Calculated properties

r2SCAN+rVV10 gives a 3-atom W cluster on bare Si(100), with buckled dimers (p(2×2)) (remark: this method missed its lab check; reactions weren't searched for, so a lower one may exist) an energy of the configuration with broken surface bonds relative to the lowest-energy intact one of -0.54 eV. r2SCAN+rVV10 predicts that W_4 cluster on the clean α-MoO₃(010) surface (remark: this method missed its lab check; reactions weren't searched for, so a lower one may exist) has an energy of the configuration with broken surface bonds relative to the lowest-energy intact one of -1.30 eV. r2SCAN+rVV10 predicts that a cluster of 5 Fe atoms on α-cristobalite SiO₂(101) with 4.9 surface F per nm² (remark: this method missed its lab check; reactions weren't searched for, so a lower one may exist) has an energy of the configuration with broken surface bonds relative to the lowest-energy intact one of -0.50 eV.